| Compound | Space group | Case | lab value | Theory | Remark | Result |
|---|---|---|---|---|---|---|
| hexagonal Co5Cu | P-62m, #189 | +3.6% uniaxial strain along [1-100] | - | MEAM (force field) | - | strain energy 9.186 meV/atom; uniaxial stress σ (positive in tension) 6.916 GPa |
| triclinic MnIrB2P2 | P1, #1 | at 2 GPa | - | PET-OMat-S (machine-learned potential) | doubtful: this method may have relaxed the cell to another structure than the given one | average volume per atom 11.2 A^3/atom |
| rhombohedral LiAlSn2O6 | R3, #146 | -1.2% biaxial strain in the (0001) plane | - | DFT-PBEsol | - | lattice constant a 5.133 Å; cell parameter along the c axis 13.72 Å; volumetric mass density 5.847 g/cc; ⟨dNN⟩ 1.956 Å; shortest Li nearest-neighbour distance 2.002 Å; longest Li–neighbour distance in the first coordination sphere 2.002 Å |
| orthorhombic ordered Ta0.25Nb0.75O2 | Cmmm, #65 | -1% biaxial strain in the (001) plane | - | DFT-PBE | - | electronic density of states near the Fermi level (within about 0.4 eV) 0.488 states/eV per atom; average of the two in-plane principal stresses (tension taken as positive) -3.106 GPa |
| cubic Cs2VPbBr6 | Fm-3m, #225 | - | - | LAK | doubtful: it includes the strain energy of another functional's geometry | enthalpy of formation -1.72 eV per atom |
| monoclinic Ti2WMoSi4 | Pm, #6 | +3% biaxial strain in the (001) plane, other dimensions held | - | DFT-PBE | - | electronic density of states near the Fermi level (within about 0.2 eV) 0.488 states/eV per atom; strain energy 31.34 meV/atom; average of the two in-plane principal stresses (tension taken as positive) 11.16 GPa |
| orthorhombic HgBe3S2Se2 | Pmm2, #25 | -2% biaxial strain in the (010) plane | - | GW (G₀W₀@PBE) | - | calculated Eg 2.31 eV |
| altaite (PbTe) | - | - | bulk modulus 41.1 GPa (NaCl type, single crystal, 298 K, ultrasonic) | DFT-PBEsol | - | compression modulus 45 GPa |